First-principles data

| compound | space group | system | method | surface energy σ [J/m²] |
|---|---|---|---|---|
| (10-10) rocksaline MgMoN2 surface | - | - | r2SCAN | 2.64 |
| (01-1) C7H2N2S2F3 surface | #2 | - | r2SCAN+rVV10 | 0.14 |
| Ta2CrB2 | P4/mbm | (301) surface, no spin | PBEsol | 4.00 |
| kurnakovite (MgB3O3(OH)5·5H2O) | - | (01-1) surface plane | r2SCAN+rVV10 | 0.44 |
| (010) Mg3 Mo1 N4 surface | #31 | - | r2SCAN | 1.22 |
| (210) Br1 I2 Si1 surface | #62 | - | r2SCAN+rVV10 | 0.10 |
| realgar (As4S4) | P21/c | (110) surface | r2SCAN+rVV10 | 0.19 |
| As16S17 | P1 | (101) surface | r2SCAN+rVV10 | 0.15 |